DFT results

Crystal; Space group; Case; Functional; Remark; Result
clean (110) surface of tungsten; -; "HfI4 adsorbed on a full inhibitor layer of pyridine (bound by pyridine → C5H4N* + ½ H2; 4.7 per nm²), less one molecule per cell,, lateral cell area: 1.48 nm²"; transition-state theory on optB88-vdW//r²SCAN+rVV10; "not checked against measurements; it binds more strongly between the inhibitors; with estimated vibrations"; "Arrhenius activation energy of molecular desorption at 250 °C 0.91 eV; log10(k_des/s⁻¹) for molecular desorption at 150 °C 7.1; log10(k_des/s⁻¹) for molecular desorption at 250 °C 9.2; log10(k_des/s⁻¹) for molecular desorption at 350 °C 10.6"
Rh(C2H4)2Cp adsorbed on Rh(211) precovered with 15.7 H per nm²; -; 1.78 nm² cell; r²SCAN+rVV10//rev-vdW-DF2; "the same calculation in rev-vdW-DF2 missed its lab check on clean surfaces; the slab's lower magnetic state isn't used; it binds differently on the clean surface"; coverage-induced change in adsorption energy from the clean surface (positive if weaker) 2.38 eV
CH₃C(C)C(CH)CH₃* → CH₃C(C)C(C)CH₃* + H* on Ru(0001); -; -; RPBE//rev-vdW-DF2; not checked against measurements; reaction energy at infinite separation of the adsorbed species -0.27 eV
reaction NiCl2* + SiH3* → NiCl* + SiH3Cl* on Ni-terminated δ-Ni2Si(100) (axes b < a < c); -; -; optB88-vdW//rev-vdW-DF2; "the same calculation in rev-vdW-DF2 missed its lab check; further bonds break past the saddle"; activation energy relative to the separately adsorbed reactants 0.92 eV
Ti single atom on defective free-standing 1H-WSe₂ monolayer with a four-atom vacancy (1 W + 3 neighbouring Se) cut from the upper side; -; binding site reached from above, in-plane periodic sheet, 77 atoms per cell excluding the adatom; HSE06+rVV10 on r²SCAN+rVV10 geometries; -; "highest occupied level relative to vacuum on the atom side -5.48 eV; lowest unoccupied molecular orbital (LUMO) energy with respect to the vacuum on the atom's side of the sheet -4.58 eV"
Hf(OiPr)4 adsorbed on amorphous Al2O3 with 7.2 OH per nm²; -; undissociated, 0.45 molecules/nm²; HSE06-D3//r²SCAN+rVV10; "not checked against measurements; one small patch, and a learned potential made the glass; counts from the monomer, though the vapour can be largely dimers; the surface is metastable, as it has a lower form"; E_ads (negative for stable adsorption) -2.65 eV
diamond-cubic Ge; Fd-3m; Mn migration by the interstitial mechanism, path: the lowest for long-range travel, charge +2; HSE06; the same calculation in r2SCAN missed its lab check; "pressure derivative of the migration barrier, dE_m/dP 4.8 Å^3; strain derivative of the migration barrier for biaxial strain in the (001) plane (tensile positive) -28 meV/%; smallest signed change in migration barrier per unit tensile strain over all orientations, uniaxial stress along [110] -22 meV/%; (∂Em/∂ε)_max over orientations, uniaxial stress along [110], tension positive -5 meV/%"
(111)-oriented Cu₂O with a clean surface; -; reaction Cu* + Htfac(g) → Cu(tfac)* + H* (on O) (tfac = trifluoroacetylacetonate) at a top Cu atom (originally bonded to 1 O), lateral cell area of 1.24 nm²; r²SCAN+rVV10; not checked against measurements; reaction energy for uptake of the ligand -1.58 eV
Ta₂V₃Si; P6₃/mmc, no. 194; crystal structure from r2SCAN; r²SCAN + Boltzmann transport with a constant mean free path; this method missed its lab check; "apparent carrier concentration from the magnitude of the mean Hall coefficient at 295 K 5.54 ×10²² cm⁻³; μ_Hall/ℓ (T = 295 K, MFP ℓ in nm) 0.918 cm²/Vs"
the gas-phase reaction CoCp(C2H4)2 + H2 → CoH(C2H4)2 + CpH; -; -; ωB97M-V//PBE0-D3(BJ); "not checked against measurements; unsure, as CCSD(T) disagrees; a ground state's spin is unsure"; "enthalpy of reaction at 298 K 133.0 kJ mol⁻¹; ΔGr at 298 K and 1 bar 106 kJ mol⁻¹; ΔGr at 500 K and 1 bar 88 kJ mol⁻¹; ΔGr at 700 K and 1 bar 70 kJ mol⁻¹"
Ti₂AlC MAX phase; -; -; r2SCAN; not checked against measurements; C-p fraction of the projected DOS at the Fermi energy 2 %
β-silicon nitride; -; nearest-neighbor P_Si–Ti_Si pair, charge state +1, C1 symmetry; RPBE at r²SCAN's lattice; -; average distance between the defect P atom and 4 neighboring N atoms 1.653 Å
the reaction H2O* → OH* + H* on Si-terminated CoSi2(111) precovered with 10.8 O per nm²; -; 1.12 nm² cell; harmonic transition-state theory on r²SCAN+rVV10//rev-vdW-DF2; "the same calculation in rev-vdW-DF2 missed its lab check on clean surfaces' barriers; the layer has a lower arrangement that the search missed; the barrier may be too high, as the path starts above the reactants' lowest state; the surface itself rearranges; counts from the reactant's rearranged layer; the top may be too high, as its layer is in a higher form than the reactant's; may include a further rebuilding of the surface; may be too fast, as any rise to the separated fragments isn't counted"; log10 of the reactive sticking coefficient at 300 °C, neglecting site blocking by the layer -9.0
HN(CH₃)₂* → CH₃NHCH₂* + H* on Ni(111); -; -; optB88-vdW//rev-vdW-DF2; not checked against measurements; reaction energy at infinite separation of the adsorbed species 0.14 eV
clean Pd-terminated Pd₂Si(101̄0) surface (Fe₂P-type structure); -; (Si) subsurface layer 0.34 Å below the top layer as cut, p(1×1) cell; PBEsol + Boltzmann transport; the same calculation in r2SCAN missed its lab check on pure metals; "non-specularity 1 − p of electron scattering (0 if specular) 0.352; one surface's contribution to (ρ − ρ0)d in a thick film, averaged over all current directions 10.94 μΩ cm nm; thickness-normalized surface resistivity contribution, Δρ·t per surface, thick film, [0001] current direction 5.97 μΩ cm nm; thickness-normalized surface resistivity contribution, Δρ·t per surface, thick film, [12̄10] current direction 15.87 μΩ cm nm; non-specularity 1 − p of electron scattering, unrelaxed geometry (0 if specular) 0.335; thickness-normalised excess resistivity Δρ·d for one surface of a thick film, 100% diffuse scattering 31.06 μΩ cm nm"
single Al atom on freestanding pristine monolayer 1T-ZrS₂; -; -; rev-vdW-DF2 on r²SCAN+rVV10 geometries; "the same calculation in r2SCAN+rVV10 missed its lab check; may not be converged"; "E_ads at the most favorable site, referenced to the isolated atom, positive for binding 2.43 eV; energy at the penetration transition state, referenced to the free atom 0.13 eV"
krypton–tellurium neutral-atom pair in isolation; -; energetically most favorable electronic state identified; scalar-relativistic r²SCAN; -; "gap from the lowest to the next electron configuration found with the atoms 2.6 Å apart 0.03 eV; gap from the lowest to the next electron configuration found with the atoms 2.8 Å apart 0.51 eV; gap from the lowest to the next electron configuration found with the atoms 3 Å apart 0.57 eV; gap from the lowest to the next electron configuration found with the atoms 3.25 Å apart 0.31 eV; gap from the lowest to the next electron configuration found with the atoms 3.5 Å apart 0.16 eV; gap from the lowest to the next electron configuration found with the atoms 3.75 Å apart 0.08 eV"
boron nitride; F4̄3m, no. 216; substitutional O on the N site at the (111) intrinsic stacking fault, charge state +1; r2SCAN; not checked against measurements; "dopant segregation energy at the site closest to the fault plane, taken from the side of the polar fault with the lower dopant energy, negative values meaning segregation is favored 0.024 eV; minimum segregation energy over sites near the planar fault, for the side of the polar fault on which the defect has the lower energy, negative if bound to the fault -0.025 eV"
a-InGaZnO₄ (low density, 4.75 g/cc); -; "Zn atom (neighbours O at 1.92, 1.96 and 1.98 Å; H at 1.62 Å; nearest metal Zn at 2.74 Å; 1.62 Å from the defect) at interstitial H (charge -1; as H on metal; nearest metals Zn at 1.6 Å, Zn at 1.7 Å, Ga at 3.7 Å, In at 3.8 Å and Zn at 3.9 Å)"; HSE06 on r²SCAN geometries; "such values missed their lab check; a learned potential made the glass; usually not the lowest form at this charge; includes a lasting rearrangement of the glass"; "nuclear quadrupole coupling constant C_Q of ⁶⁷Zn -14.7 MHz; quadrupolar asymmetry parameter ηQ 0.53"
single Mo adatom at a close-packed step on Mo(110) with Zn in every other edge site; -; -; PBEsol; "the same calculation in r2SCAN+rVV10 missed its lab check on metal adatoms; the adatom is metastable, as it's lower once it enters or rearranges the surface; the added element's arrangement is assumed"; adsorption energy of the adatom attached to the step from the lower terrace, free-atom reference (negative = bound) -6.513 eV
CH₂NH(ads) → CH₂N(ads) + H(ads) on ε-TaN(101̄1) (N termination); -; -; rev-vdW-DF2; not checked against measurements; reaction energy at infinite separation of the adsorbed species -0.37 eV
a-Ga-Zn-O (Ga:Zn = 1:5) containing an O_i defect; -; site of a peroxide dumbbell at defect charge 0, one O lying 1.94 Å from Ga and 2.05 and 2.23 Å from two Zn, its partner 1.97 and 2.14 Å from two Zn; HSE06; "a learned potential made the glass; not checked against measurements, and a related check on crystals missed; the RPA puts such levels lower in energy; one site in one model"; (0/2-) transition level below the conduction band 1.13 eV
amorphous oxide with a metal composition of In:Ga:Zn = 1:2:1; -; "O atom (bonded to 2 Ga and 1 Zn; 3.56 Å from the defect) at interstitial H (charge -1; as a hydroxyl; nearest metals Ga at 2.5 Å, Ga at 2.6 Å, Ga at 2.9 Å, Ga at 3.0 Å and Zn at 3.2 Å)"; r2SCAN; "such values missed their lab check; a learned potential made the glass; metals trap two of the electrons, and in HSE06 such forms are almost never as stable as charge +1"; "C_Q(¹⁷O) 5.09 MHz; quadrupolar asymmetry parameter ηQ 0.37"
gallium(III) nitride; -; nearest-neighbor Li_Ga–O_N pair, lowest-energy structure taken separately for each charge; HSE06; not checked against measurements; "defect level E(0/-1) − Ev, hydrostatic strain with ΔV/V₀ = -1.5% 0.710 eV; defect level E(0/-1) − Ev, hydrostatic strain with ΔV/V₀ = +1.5% 0.761 eV; Fermi level above EV at which the stable charge state changes between 0 and -1, with -2% biaxial strain in the (001) plane 0.560 eV; Fermi level above EV at which the stable charge state changes between 0 and -1, with +2% biaxial strain in the (001) plane 0.739 eV; (0/-1) charge transition level above the VBM at -1% strain under uniaxial stress along [100], most favorable defect orientation 0.667 eV; (0/-1) charge transition level above the VBM at +1% strain under uniaxial stress along [100], most favorable defect orientation 0.723 eV"